Simulation summary

Crystal  Space group  Case  Method  Calculated energy band gap [eV]
CaF6Pd  Fm-3m, cubic  +1% biaxial strain in the (111) plane  vdW-DF-cx  1.84
Ti4N4At3Br  Fmm2  -  r2SCAN+SOC  0.00